Calculated properties

## α-cristobalite SiO2(101) with 4.9 single silanols per nm², band of the antisymmetric Hf-O stretch of O bonded to two Hf (mixed with the motion of the slab's own bonds; one mode per cell) at the reacting site after the step Hf-O-H* + HfCl4 → Hf-O-HfCl3* + HCl (earlier: HfCl4 binds at O-H and loses Cl as HCl, then H2O replaces the grafted group's Cl with OH, releasing HCl (three times)), 1.6 nm² cell
rev-vdW-DF2 results
remark: not checked against measurements; the product may have lower forms; less sure, as it couples to atoms that were held
per-cell infrared absorption intensity for light polarized normal to the surface: 2.0 km/mol

## (2×1) reconstruction of clean Si(001), band of the Si-H stretch of SiH bonded to C and two Si (one mode per cell) at the reacting site after the step SiH2Cl2(g) → SiHCl2* + H* (at the two atoms of one dimer (bare Si and bare C)), slab model with a cell area of 2.4 nm²
rev-vdW-DF2 results
remark: not checked against measurements; the product may have lower forms
per-cell infrared absorption intensity for light polarized normal to the surface: 11 km/mol

## β-Si$_3$N$_4$(0001) with 6.0 OH/nm² and 6.0 NH/nm², band of the bend of NH bonded to two Si (mixed with the torsion of OH bonded to Si; bend of OH bonded to Si; the lower in wavenumber of 2 such; 9 modes per cell), slab model with a cell area of 1.5 nm²
DFT (PBEsol) results
remark: not checked against measurements
per-cell infrared absorption intensity for light polarized normal to the surface: 21 km/mol